Calculated properties

When the reaction O-H* + Hf(NMe2)4 → O-Hf(NMe2)3* + HNMe2 (Hf(NMe2)4 = tetrakis(dimethylamido)hafnium) at a full inhibitor layer of (dimethylamino)trimethylsilane (bound by SiMe3(NMe2) + H* → SiC3H9* + C2H7N; 3.1 per nm²), less one molecule per cell, on hydroxylated monoclinic HfO2(-111) slab with a terminal OH density of 2.3 nm⁻² and a bridging OH density of 2.3 nm⁻² (1.31 nm² cell) is calculated with rev-vdW-DF2//r²SCAN+rVV10 (remark: not checked against measurements; a surface atom is drawn up, over an unknown barrier; the reference layer relaxed to a lower form), the E(adsorbed products) − E(separated reactants) is 0.30 eV.